Crystal	Space group	Theory	Remark	Formation energy from the elements [eV/atom]
ReTiMo₂Te₈ (rhenium titanium molybdenum telluride)	Pmm2	DFT-r2SCAN	doubtful: it includes the strain energy of another functional's geometry	-0.27
Zr₃Zn intermetallic	Pm-3m	DFT-r2SCAN	-	-0.13
ZrSn₂S₃Se₃	P3m1	r2SCAN+D3(BJ)	-	-0.91
SrNiRuGe₂ (strontium nickel ruthenium germanide)	I-4m2	DFT-HSE06	-	-0.56